Ti3Ru2Cu (P4/mmm), +2.4% uniaxial strain along [001], other dimensions held; PET-MAD-S 1.6 (machine-learned potential); energy relative to the unstrained structure: 4.748 meV atom⁻¹; uniaxial stress (tension positive): 4.289 GPa
MoO₃ (molybdic anhydride) (Cmcm), +0.5% axial strain in the [010] direction; r2SCAN+rVV10; energy relative to the unstrained structure: -0.038 meV atom⁻¹; uniaxial stress (tension positive): 0.178 GPa
palladium indium fluoride (PdInF₆) (P-1), +2.4% axial strain in the [100] direction; GGA-PBEsol; energy relative to the unstrained structure: -0.409 meV atom⁻¹; uniaxial stress (tension positive): 0.301 GPa
aluminum titanium oxide (Al₂Ti₂O₇) (C2/c), +1.5% axial strain in the [001] direction; rigid-ion Morse (force field); energy relative to the unstrained structure: 1.277 meV atom⁻¹; uniaxial stress (tension positive): 2.335 GPa